DFT results

At the PBEsol level, ScGa₄AlAs₆ (space group P3m1, No. 156) shows an atomic volume of 23.5 Å^3/atom.

According to PBEsol, Pb₂SnSeTe₂ (space group Cm, No. 8) has an atomic volume of 30.9 Å^3/atom.